Calculated properties

crystal	functional	remark	result
glassy SiCN:H (27 at.% Si, 33 at.% C, 12 at.% N and 28 at.% H, density 2.450 g/cm³)	r²SCAN+rVV10	a learned potential made the glass	Young's modulus 192 GPa; mean number of nearest neighbours 3.72; mean bond distance 1.802 angstrom; formation energy per atom -0.122 eV per atom; pressure (−Tr(σ)/3) 1.3 GPa
glassy SiB₂.₁₂₅ (density 2.172 g/cm³)	r²SCAN+rVV10	a learned potential made the glass	Young's modulus 173 GPa; mean number of nearest neighbours 5.14; mean bond distance 1.953 angstrom; formation energy per atom 0.308 eV per atom; pressure (−Tr(σ)/3) -6.3 GPa
glassy SiC₀.₃₇ (density 2.150 g/cm³)	r²SCAN+rVV10	a learned potential made the glass	Young's modulus 112 GPa; mean bond distance 2.145 angstrom; formation energy per atom 0.346 eV per atom; pressure (−Tr(σ)/3) -5.5 GPa
glassy SiN:H (56 at.% Si, 13 at.% N and 31 at.% H, density 2.014 g/cm³)	r²SCAN+rVV10	a learned potential made the glass	Young's modulus 70.1 GPa; mean number of nearest neighbours 3.80; mean bond distance 2.163 angstrom; formation energy per atom -0.0749 eV per atom; pressure (−Tr(σ)/3) 0.99 GPa
glassy BCN:H (46 at.% B, 15 at.% C, 10 at.% N and 29 at.% H, density 2.484 g/cm³)	r²SCAN+rVV10	a learned potential made the glass	Young's modulus 354 GPa; mean number of nearest neighbours 4.74; mean bond distance 1.648 angstrom; formation energy per atom 0.0451 eV per atom; pressure (−Tr(σ)/3) 25 GPa
amorphous C83H17 at 3.081 g/cm³	r²SCAN+rVV10	a learned potential made the glass	Young's modulus 727 GPa; mean number of nearest neighbours 3.79; mean bond distance 1.509 angstrom; formation energy per atom 0.473 eV per atom; pressure (−Tr(σ)/3) 26 GPa
glassy BC:H (25 at.% B, 48 at.% C and 27 at.% H, density 2.213 g/cm³)	r²SCAN+rVV10	a learned potential made the glass	Young's modulus 240 GPa; mean number of nearest neighbours 3.85; mean bond distance 1.569 angstrom; formation energy per atom 0.271 eV per atom; pressure (−Tr(σ)/3) 11 GPa
amorphous Si65H35 at 2.146 g/cm³	r²SCAN+rVV10	a learned potential made the glass	Young's modulus 81.2 GPa; mean number of nearest neighbours 4.01; mean bond distance 2.323 angstrom; formation energy per atom 0.219 eV per atom; pressure (−Tr(σ)/3) 4.7 GPa
glassy SiC₀.₄₀₈ (density 2.306 g/cm³)	r²SCAN+rVV10	a learned potential made the glass	Young's modulus 134 GPa; mean bond distance 2.115 angstrom; formation energy per atom 0.297 eV per atom; pressure (−Tr(σ)/3) -5.3 GPa
amorphous Si52H26N22 at 2.516 g/cm³	r²SCAN+rVV10	a learned potential made the glass	Young's modulus 134 GPa; mean number of nearest neighbours 3.73; mean bond distance 2.017 angstrom; formation energy per atom -0.258 eV per atom; pressure (−Tr(σ)/3) 6.1 GPa
amorphous Si45H33C22 at 2.307 g/cm³	r²SCAN+rVV10	a learned potential made the glass	Young's modulus 120 GPa; mean bond distance 2.079 angstrom; formation energy per atom 0.139 eV per atom; pressure (−Tr(σ)/3) 3.7 GPa
glassy SiC₆.₁₅₄N₀.₅₃₈ (density 2.129 g/cm³)	r²SCAN+rVV10	a learned potential made the glass	Young's modulus 200 GPa; mean number of nearest neighbours 3.15; mean bond distance 1.570 angstrom; formation energy per atom 0.412 eV per atom; pressure (−Tr(σ)/3) -3.2 GPa
glassy SiN₀.₆₃₉ (density 2.290 g/cm³)	r²SCAN+rVV10	a learned potential made the glass	Young's modulus 137 GPa; mean number of nearest neighbours 3.50; mean bond distance 1.977 angstrom; formation energy per atom -0.538 eV per atom; pressure (−Tr(σ)/3) -5.1 GPa
glassy C:H (69 at.% C and 31 at.% H, density 2.209 g/cm³)	r²SCAN+rVV10	a learned potential made the glass	Young's modulus 253 GPa; mean number of nearest neighbours 3.41; mean bond distance 1.478 angstrom; formation energy per atom 0.265 eV per atom; pressure (−Tr(σ)/3) 8.8 GPa
glassy SiC:H (17 at.% Si, 46 at.% C and 37 at.% H, density 2.410 g/cm³)	r²SCAN+rVV10	a learned potential made the glass	Young's modulus 193 GPa; mean bond distance 1.754 angstrom; formation energy per atom 0.196 eV per atom; pressure (−Tr(σ)/3) 12 GPa
glassy SiC₀.₆₉₅ (density 2.474 g/cm³)	r²SCAN+rVV10	a learned potential made the glass	Young's modulus 184 GPa; mean bond distance 2.014 angstrom; formation energy per atom 0.283 eV per atom; pressure (−Tr(σ)/3) -7.3 GPa